When the Ag_Ga + Ga_Ag antisite pair in chalcopyrite silver gallium diselenide (charge: 0) is calculated with r2SCAN, the energy to exchange two nearby atoms is 1.53 eV.